0.5 ML O(3-fold hollow)/Mo(110)-(2×1), surface Mo atom (bonded to O and 10 Mo, and to C and Ru of the adsorbate; 1.2 Å below the adsorbate-free surface's top heavy atom; one of 2 alike) beside reacted tricarbonyl(1,3-cyclohexadiene)ruthenium (split into C8H8O2Ru (on Mo and O) and CO (on Mo)), coverage 0.89 per nm²
functional: PBEsol ΔSCF on r2SCAN+rVV10 geometries
remark: its lab check passed, but had no case like this; other products may be lower
Mo 3d5/2 binding energy (referenced to the Fermi level, calibrated to one measured line): 227.80 eV
ΔE$_B$(Mo 3d5/2) relative to the substrate line: -0.09 eV